Simulation summary

1. Cr<sub>2</sub>TaO<sub>6</sub> (space group P4<sub>2</sub>/mnm): r2SCAN+U+rVV10 energy of formation -2.59 eV/atom